Zr2S5 in P21/m / r²SCAN+rVV10 / V/N: 21 A^3/atom
Ga4O5 in Pnma / DFT-r2SCAN / net spin moment: 0.0 μB per atom